Crystal & Symmetry & Functional & Result \\
\hline
cubic inverse perovskite Ca$_{3}$SiO & - & r²SCAN+rVV10 & density 2.66 g cm⁻³; energy above the lowest-energy combination of other phases -29 meV atom⁻¹; energy of cohesion 4.54 eV atom⁻¹ \\
KMoSe$_{2}$ & Cmmm & r2SCAN & density 4.49 g cm⁻³; energy above the lowest-energy combination of other phases 127 meV atom⁻¹; energy of cohesion 3.71 eV atom⁻¹; density of states at the Fermi level 0.09 per eV per atom \\
LiSc$_{2}$NbO$_{6}$ & Pmn2$_{1}$ & r2SCAN & density 4.09 g cm⁻³; energy above the lowest-energy combination of other phases 12 meV atom⁻¹; energy of cohesion 6.63 eV atom⁻¹ \\
cesium tetrachlorochromate(II) (Cs$_{2}$CrCl$_{4}$) & Cmce & r2SCAN & density 3.39 g cm⁻³; energy of cohesion 3.40 eV atom⁻¹ \\